First-principles data

Co(CH3CH(CH3)NCHCNCH(CH3)CH3)(iPr-dad) adsorbed on Co/Si-terminated CoSi(100), iPr-dad: 1,4-diisopropyl-1,4-diazabutadiene by rev-vdW-DF2 (remark: this method missed its lab check) => E_f (vs. Co(s), CH4(g), NH3(g), H2(g)) 12.01 eV
fluorine substituting for oxygen in amorphous indium gallium zinc oxide (In:Ga:Zn = 1:3:2), at an O site originally bonded to Ga at 1.84 Å, Ga at 1.85 Å, Zn at 1.99 Å, Fermi level at the conduction band minimum, against ½F2 and ½O2 by DD-PBE0 (remark: a learned potential made the glass; not checked against measurements; one site in one model) => defect formation energy E^f[X^q] for q = +1 0.54 eV
amorphous InGaZnO4 (quenching rate = 270 K/ps) with one O atom replaced by F, at an O site originally bonded to Ga at 1.89 Å, Zn at 2.04 Å, Zn at 2.04 Å, Zn at 2.10 Å, Fermi level at the conduction band minimum, against ½F2 and ½O2 by HISS (remark: a learned potential made the glass; not checked against measurements; one site in one model; may include the glass's own relaxation) => defect formation energy E^f[X^q] for q = +1 -0.86 eV
one added water molecule (whole or as two hydroxyls) in amorphous In-Zn oxide (In:Zn = 5:1), at a site beside a void where it rests at charge 0 as two hydroxyls, with O bonded to In at 2.23 Å, In at 2.32 Å, In at 2.50 Å, and O bonded to In at 2.14 Å, In at 2.31 Å, In at 2.41 Å, Fermi level at the conduction band minimum, against water vapour by DD-PBE0 (remark: a learned potential made the glass; not checked against measurements, and a related check on crystals missed; without dispersion; one site in one model) => defect formation energy E^f[X^q] for q = 0 -0.78 eV
Ni(iPr-dad) adsorbed on Ni(111), iPr-dad: 1,4-diisopropyl-1,4-diazabutadiene by r²SCAN+rVV10//rev-vdW-DF2 (remark: the same calculation in rev-vdW-DF2 missed its lab check) => E_f (vs. Ni(s), CH4(g), NH3(g), H2(g)) 7.21 eV
[Al(CH3CH(CH2)CH3)3Cl] adsorbed on the Al3Sc(111) slab with both Al and Sc in its terminating layer by r²SCAN+rVV10//rev-vdW-DF2 (remark: the same calculation in rev-vdW-DF2 missed its lab check) => E_f (vs. Al(s), CH4(g), HCl(g), H2(g)) 5.83 eV
CH2CHCH adsorbed on Si-terminated MnP-type RhSi(011) (axes b < a < c) by rev-vdW-DF2 (remark: this method missed its lab check) => formation energy referenced to gas-phase CH4 and H2 2.56 eV
CC(O)CO adsorbate on Mo(111) by RPBE//rev-vdW-DF2 (remark: the same calculation in rev-vdW-DF2 missed its lab check) => formation energy taking CH4(g), H2O(g) and H2(g) as reference states 4.46 eV
O2 interstitial in amorphous Ga-Zn oxide with a cation ratio of Ga:Zn = 2:1, at a site beside a void where it rests at charge 0 as a triplet O2 molecule, with O bonded to Zn at 2.44 Å, and O bonded to no metal, Fermi level at the conduction band minimum, against O2 gas by DD-PBE0 (remark: a learned potential made the glass; not checked against measurements, and a related check on crystals missed; without dispersion; one site in one model) => defect formation energy E^f[X^q] for q = 0 0.68 eV, defect formation energy E^f[X^q] for q = -1 -0.77 eV, defect formation energy E^f[X^q] for q = -2 -2.05 eV
fluorine substituting for oxygen in amorphous indium gallium zinc oxide (In:Ga:Zn = 3:1:1), at an O site originally bonded to In at 2.10 Å, In at 2.18 Å, In at 2.23 Å, In at 2.40 Å, Fermi level at the conduction band minimum, against ½F2 and ½O2 by r2SCAN (remark: a learned potential made the glass; not checked against measurements; one site in one model) => defect formation energy E^f[X^q] for q = +1 -1.12 eV
an interstitial O2 molecule in amorphous In-Zn oxide (In:Zn = 1:5), at a site beside a void where it rests at charge 0 as a triplet O2 molecule, with O bonded to no metal, and O bonded to Zn at 2.34 Å, Fermi level at the conduction band minimum, against O2 gas by HSE06 (relaxed in HSE06) (remark: a learned potential made the glass; not checked against measurements, and a related check on crystals missed; without dispersion; one site in one model; includes a lasting rearrangement of the glass) => defect formation energy E^f[X^q] for q = 0 1.38 eV, defect formation energy E^f[X^q] for q = -1 0.25 eV, defect formation energy E^f[X^q] for q = -2 0.67 eV
hydrogen adatom on CH3-precovered rhodium (111) (6.0 × 10¹⁴ CH3 per cm²), 1.01 nm² cell by r²SCAN+rVV10//rev-vdW-DF2 (remark: the same calculation in rev-vdW-DF2 missed its lab check on clean surfaces; the search may have missed a lower arrangement of the layer; the slab's lower magnetic state isn't used) => ΔE_form, H2(g) reference -0.54 eV, change in adsorption energy relative to the clean surface (positive = weaker binding) 0.10 eV
SiCl2SiCl3 adsorbed on Si-terminated CoSi2(111) precovered with 2.7 Co per nm², 1.12 nm² cell by r²SCAN+rVV10//rev-vdW-DF2 (remark: the same calculation in rev-vdW-DF2 missed its lab check on clean surfaces; may include the slab's own magnetism; an adsorbate has partly split) => formation energy taking HCl(g), SiH4(g) and H2(g) as reference states -6.52 eV, change in adsorption energy relative to the clean surface (positive = weaker binding) -1.11 eV
Ta4N3 in I4/mmm, neutral Ta vacancy (VTa), an ordered alloy, rich limits set by the pure elements or spontaneous vacancies, ignoring other compounds by r2SCAN (remark: not checked against measurements) => formation energy under Ta-rich conditions 0.28 eV, formation energy under N-rich conditions 0.00 eV
Mo(NH)(PF3)/β-Mo2N(001) (mixed Mo/N termination) by r²SCAN+rVV10//rev-vdW-DF2 (remark: the same calculation in rev-vdW-DF2 missed its lab check; some starts fell apart, so it may be short-lived) => formation energy relative to Mo(s), HF(g), PH3(g), NH3(g) and H2(g) -2.72 eV
OH adsorbed on Al/Ir-terminated IrAl(110) by optB88-vdW//rev-vdW-DF2 (remark: the same calculation in rev-vdW-DF2 missed its lab check) => formation energy referenced to gas-phase H2O and H2 -0.66 eV
an O vacancy near the interface of orthorhombic Hf0.5Zr0.5O2(100) on amorphous SiO2, 0.7 Å into the amorphous SiO2 from interface 2, at a site bonded to 1 Hf + 1 Si, Fermi level at the VBM of orthorhombic Hf0.5Zr0.5O2, against O2 molecules by r2SCAN (remark: one site in one model; probably a metastable form; not checked against measurements) => E^f (q = +1) 2.21 eV
V_O defect in the interface region of a-Al2O3 on a-InGa3Zn2O8, 2.8 Å into the amorphous InGa3Zn2O8 from interface 2, at a site bonded to 3 Ga + 1 Zn, Fermi level at the VBM of amorphous InGa3Zn2O8, against O2 molecules by HISS (remark: one site in one model; not checked against measurements) => E^f (q = +1) 1.58 eV, E^f (q = 0) 4.55 eV
V_O defect in the interface region of a-HfO2 on a-InGa3Zn2O8, 0.9 Å into the amorphous HfO2 from interface 2, at a site bonded to 2 Hf + 1 Zn, Fermi level at the VBM of amorphous InGa3Zn2O8, against O2 molecules by HSE06 (remark: one site in one model; not converged with the cell's size; not checked against measurements) => E^f (q = 0) 4.66 eV
O vacancy with two H inside, in amorphous InZnO (cation ratio In:Zn = 1:2), mean over sites, Fermi level at the conduction band minimum, against ½O2 and ½H2 by r2SCAN (remark: a learned potential made the glass; not checked against measurements) => defect formation energy E^f[X^q] for q = +2 1.74 eV, defect formation energy E^f[X^q] for q = 0 3.58 eV
interstitial F in amorphous Ga-Zn-O with an Ga/Zn atomic ratio of 1/2, at a site where it rests at charge -1 as a fluoride ion, with F bonded to Zn at 1.98 Å, Zn at 2.09 Å, Zn at 2.13 Å, Fermi level at the conduction band minimum, against ½F2 by HSE06 (remark: a learned potential made the glass; not checked against measurements; one site in one model; includes a lasting rearrangement of the glass) => defect formation energy E^f[X^q] for q = -1 -3.57 eV
Nb(CH3)Cl2 on Si-terminated NbSi2(10-12) by rev-vdW-DF2 (remark: this method missed its lab check; the surface itself rearranges) => E_f (vs. Nb(s), CH4(g), HCl(g), H2(g)) -2.87 eV
O* on Si-terminated tetragonal WSi2(112) by RPBE//rev-vdW-DF2 (remark: the same calculation in rev-vdW-DF2 missed its lab check; the surface itself rearranges) => formation energy referenced to gas-phase H2O and H2 -0.55 eV
CH3C(C)C(C)CH adsorbate on Ru(10-11) by RPBE//rev-vdW-DF2 (remark: the same calculation in rev-vdW-DF2 missed its lab check) => formation energy referenced to gas-phase CH4 and H2 7.22 eV
Si-terminated PtSi(011) slab (axes b < a < c) carrying adsorbed SiF2N(CH3)2 by r²SCAN+rVV10//rev-vdW-DF2 (remark: the same calculation in rev-vdW-DF2 missed its lab check) => formation energy relative to CH4(g), NH3(g), SiH4(g), HF(g) and H2(g) -2.96 eV
N vacancy near the interface of Si3N4 on polar Al0.25Ga0.75N surfaces, 0.8 Å into the Al0.25Ga0.75N from interface 2, the N face, (000-1), of Al0.25Ga0.75N against Si3N4, at a site bonded to 3 Ga + 1 Si, Fermi level at the VBM of Al0.25Ga0.75N, against N2 molecules by r2SCAN (remark: one site in one model; not converged with the cell's size; not checked against measurements) => E^f (q = -3) 14.35 eV
interstitial fluorine in amorphous indium gallium zinc oxide (In:Ga:Zn = 3:1:2), at a site where it rests at charge -1 as a fluoride ion, with F bonded to Ga at 2.22 Å, In at 2.28 Å, In at 2.44 Å, Fermi level at the conduction band minimum, against ½F2 by HSE06 (remark: a learned potential made the glass; not checked against measurements; one site in one model; includes a lasting rearrangement of the glass) => defect formation energy E^f[X^q] for q = -1 -3.22 eV
Ni(cyclo[CCHCHCHCH]) adsorbed on Ni/Si-terminated NiSi(111) by RPBE//rev-vdW-DF2 (remark: the same calculation in rev-vdW-DF2 missed its lab check) => formation energy relative to Ni(s), CH4(g) and H2(g) 5.86 eV
fluorine substituting for oxygen in amorphous indium gallium zinc oxide (In:Ga:Zn = 5:1:6), at an O site originally bonded to Ga at 1.90 Å, Zn at 1.97 Å, In at 2.11 Å, Zn at 2.12 Å, Fermi level at the conduction band minimum, against ½F2 and ½O2 by HISS (remark: a learned potential made the glass; not checked against measurements; one site in one model; includes a lasting rearrangement of the glass) => defect formation energy E^f[X^q] for q = -1 1.01 eV
interstitial oxygen in amorphous In2O3, at a site where it rests at charge 0 as a peroxide ion, with O bonded to In at 2.13 Å, In at 2.32 Å, and O bonded to In at 2.18 Å, In at 2.20 Å, In at 2.47 Å, Fermi level at the conduction band minimum, against ½O2 by HSE06 (remark: a learned potential made the glass; not checked against measurements, and a related check on crystals missed; a single hole may be bound too weakly; one site in one model) => defect formation energy E^f[X^q] for q = -1 0.10 eV
hydrogen at an interstitial site near the junction of orthorhombic-phase HfO2(100) and amorphous SiO2, 0.8 Å into the amorphous SiO2 from interface 2, bonded to 1 O at charge +1, bonded to 2 Hf at charge -1, Fermi level at the VBM of orthorhombic HfO2, against H2 molecules by HISS (remark: one site in one model; its depth differs with its charge; not checked against measurements) => E^f (q = -1) 6.19 eV
CHCHCCHCH adsorbed on Si-terminated NiSi2(111) by optB88-vdW//rev-vdW-DF2 (remark: the same calculation in rev-vdW-DF2 missed its lab check) => formation energy referenced to gas-phase CH4 and H2 5.66 eV